Crystal	Space group	Theory	Calculated lowest direct band-gap energy E$_{dir}$ [eV]	experiment
ice VIII (water)	-	r2SCAN	6.185	H2O (ice, P63/mmc): optical gap 7.4 eV (ultraviolet absorption edge)
HfGeSi$_{2}$O$_{8}$	Cmm2	HSE06@PBE	4.601	-